Compound	Symmetry	Case	Functional	Remark	Result
antiperovskite IK3O	-	K-site Tm, in the growth that favours it most	r²SCAN+rVV10 with HSE06 band edges	further charges may be stable	formation energy with Fermi level at valence band top (charge +2) 1.51 eV; formation energy with Fermi level at valence band top (charge +1) 3.06 eV; formation energy with Fermi level at valence band top (charge 0) 4.91 eV
P6S18Zn4	C2/m	S-site N, site 4i at 0.4 0 0.12	r²SCAN+rVV10 with HSE06 band edges	-	transition level above valence band (+1/-1) 0.87 eV; transition level below conduction band (+1/-1) 1.89 eV
InAl7N8	Cm	-	r²SCAN	-	energy above hull 46 meV/atom; cohesive energy 5.51 eV/atom; density 3.92 g/cm³
double perovskite Cs2F6InNa	-	(100) face, terminated by half a plane of Cs over F, from the bulk band edges	r²SCAN	-	electron affinity 0.7 eV
Cu3Nb2O8	P-1	(12-2) face, terminated by CuO3 over CuNb2O2, from the bulk band edges	r²SCAN	-	electron affinity 5.3 eV
Ga2S4Zn	P-42m	vacancy on the Zn sublattice	r²SCAN with HSE06 band edges	further charges may be stable	zero phonon line (electron capture at charge -1) 1.50 eV; relaxation energy (electron capture at charge -1) 0.63 eV; mean phonon energy (electron capture at charge -1) 31 meV; lower bound on the Huang Rhys factor (electron capture at charge -1) 20.7; classical barrier to nonradiative capture (electron capture at charge -1) 0.29 eV; emission peak if radiative (electron capture at charge -1) 0.86 eV
O6SnTi2	P-31m	vacancy on the O sublattice, in the growth that favours it most	r²SCAN with HSE06 band edges	further charges may be stable	formation energy with Fermi level in mid gap -0.34 eV
Cl5PuRb2	Pnma	(010) face, terminated by Rb over Cl	r²SCAN+rVV10	-	outer atoms move out from slab middle (Rb) -0.08 Å
CaO5Sn2	P-1	(110) face, terminated by O over 2 O	r²SCAN	-	filled surface states above valence top 0.69 eV; tensile surface stress averaged over directions 3.9 N/m
MoN	P63/mmc	dilute Si solute	r²SCAN	it replaces Mo	heat of solution at saturation 3.65 eV; change of volume -3.6 Å³ per solute atom
BeTe4Zn3	P-43m	Zn-site Li	HSE	-	transition level above valence band (0/-1) 0.10 eV; transition level below conduction band (0/-1) 2.68 eV
double perovskite IrNaO6Pr2	-	(010) face, terminated by O over O and Pr, from the bulk band edges	HSE	4f levels left out	ionization potential 5.4 eV